Simulation summary

Calculations on an O atom (bonded to 2 In and 1 Ga; 1.94 Å from the defect) at an O vacancy (charge +2; the missing O was bonded to 1 In and 2 Ga; nearest metals Ga at 1.9 Å, Ga at 2.0 Å, In at 2.6 Å, In at 3.0 Å and Zn at 3.5 Å) in amorphous InGaZnO4 of low density (5.24 g/cm³) with HSE06 on r²SCAN geometries (remark: such values missed their lab check; a learned potential made the glass) yield a ¹⁷O QCC (C_Q) of 5.90 MHz.